First-principles data

At the r2SCAN level, In4AlPSb4 in R3m, rhombohedral shows a Debye temperature derived from elastic moduli of 223.6 K. At the r2SCAN level, CuTiO3 in Pnma, orthorhombic shows a formation enthalpy of -2.18 eV/atom. At the PBEsol level, Li3MgIn4 in P-4m2, tetragonal shows a formation enthalpy of -0.21 eV/atom. According to PET-OMat-S (machine-learned potential), Mn2Co3Al in Cmmm, orthorhombic (ε_[001] = -0.5%, uniaxial) has a mean atomic volume of 11.5 Å³/atom. According to PBEsol, ordered Cd0.2Hg0.8Se in I-4, tetragonal ((001) in-plane biaxial strain of -4.5%) has an E(ε) − E(0) of 15.53 meV atom⁻¹ and an average in-plane stress (tensile positive) of -1.932 GPa. At the BLYP level, Pt2Pd8MgInGe2 in I4/mmm (+3.6% biaxial strain in the (001) plane) shows an electronic DOS in a window of about ±0.4 eV centered on the Fermi energy of 0.495 states/eV per atom. According to PBEsol+DMFT, Mn2CoS2O4 in Cm (+1.6% uniaxial strain along [010]) has a maximum long-time d-shell magnetic moment in the paramagnetic phase of 3.054 μB and a maximum instantaneous local moment of a d shell of 3.265 μB. At the HSE06 level, TaHg3 in P-6m2, hexagonal shows a mean atomic volume of 20.4 Å³/atom.